Computed values

a shorted capacitor of tetragonal (P42/nmc) Hf0.5Zr0.5O2 (100) between Ta-ended TaN(111) electrodes (8 cation planes thick, ordered alloy, clamped to the polar phase's lattice, pseudocubic indices, fourfold axis in the plane along the polar phase's long axis, rock-salt TaN strained to fit the film, abrupt single-domain model) was studied in r2SCAN+rVV10 (remark: not checked against measurements; some inner layers became distorted; an electrode reconstructed; an electrode reconstructed in the reference capacitor), where its change in the capacitor's total energy on going from the polar film to this phase equals 14 meV per formula unit.